Calculated properties

GGA-PBE run on cubic CoMoSi(110) slab (F-43m, no. 216), 7.8 Å thick film finished: mean nearest-neighbour (NN) spacing = 2.320 angstrom, film thickness (nucleus to nucleus) = 6.097 angstrom, shortest interatomic contact = 2.261 angstrom
GGA-PBE run on trigonal C2GePb3(11-20) slab (P3m1, no. 156), 4.0 Å thick film finished: mean nearest-neighbour (NN) spacing = 2.317 angstrom, film thickness (nucleus to nucleus) = 3.364 angstrom, shortest interatomic contact = 2.207 angstrom
GGA-PBEsol run on theta-aluminum(III) oxide(100) slab, 11.5 Å thick film finished: mean nearest-neighbour (NN) spacing = 1.792 angstrom, film thickness (nucleus to nucleus) = 9.631 angstrom, shortest interatomic contact = 1.756 angstrom
LDA run on ordered SnPtSe3.5S0.5, freestanding sheet finished: mean nearest-neighbour (NN) spacing = 2.489 angstrom, thickness between the outermost atoms = 3.016 angstrom, a = 7.419 angstrom, unit cell dimension b = 12.82 angstrom, mean S–neighbor distance (3 nearest neighbors) = 2.448 angstrom, mean Se–neighbor distance (3 nearest neighbors) = 2.591 angstrom
GGA-PBE run on orthorhombic lithium selenoindate(010) slab, 8.6 Å thick film finished: mean nearest-neighbour (NN) spacing = 2.538 angstrom, film thickness (nucleus to nucleus) = 6.971 angstrom, shortest interatomic contact = 2.469 angstrom
GGA-PBE run on trigonal CsI2In(10-10) slab (P-3m1, no. 164), 17.9 Å thick film finished: mean nearest-neighbour (NN) spacing = 3.496 angstrom, film thickness (nucleus to nucleus) = 15.59 angstrom, shortest interatomic contact = 3.267 angstrom
GGA-PBE run on Ta (Im-3m), (110) surface, 4.7 Å film finished: mean nearest-neighbour (NN) spacing = 2.716 angstrom, film thickness (nucleus to nucleus) = 2.150 angstrom, shortest interatomic contact = 2.716 angstrom
LDA run on orthorhombic LiN3Si2(110) slab (Cmc21, no. 36), 9.1 Å thick film finished: mean nearest-neighbour (NN) spacing = 1.731 angstrom, film thickness (nucleus to nucleus) = 7.741 angstrom, shortest interatomic contact = 1.635 angstrom
GGA-PBEsol run on monoclinic Ba2Si6Sr(010) slab (C2/m, no. 12), 8.0 Å thick film finished: mean nearest-neighbour (NN) spacing = 2.697 angstrom, film thickness (nucleus to nucleus) = 6.734 angstrom, shortest interatomic contact = 2.347 angstrom
r²SCAN run on C16 FeZr2(101) slab, 8.3 Å thick film finished: mean nearest-neighbour (NN) spacing = 2.527 angstrom, film thickness (nucleus to nucleus) = 6.870 angstrom, shortest interatomic contact = 2.472 angstrom
GGA-PBE run on orthorhombic Sn2Zr(010) slab (Fddd, no. 70), 12.1 Å thick film finished: mean nearest-neighbour (NN) spacing = 2.972 angstrom, film thickness (nucleus to nucleus) = 11.13 angstrom, shortest interatomic contact = 2.913 angstrom
GGA-PBE run on orthorhombic bismuth selenide chloride (BiSeCl) (Pnma, no. 62), (010) slab, 8.3 Å thick film finished: mean nearest-neighbour (NN) spacing = 2.663 angstrom, film thickness (nucleus to nucleus) = 6.498 angstrom, shortest interatomic contact = 2.611 angstrom